Simulation summary

## Zr6AuSn2 (space group P31m, No. 157), neutral gold on the tin site, cell size N_atoms = 27
rev-vdW-DF2 results
near-Fermi-level density of states (DOS, window half-width ≈ 0.4 eV): 1.128 states/eV per atom

## PtBiSb (space group P213, No. 198), neutral platinum on the bismuth site, cell size N_atoms = 24
TM results
near-Fermi-level density of states (DOS, window half-width ≈ 0.4 eV): 0.351 states/eV per atom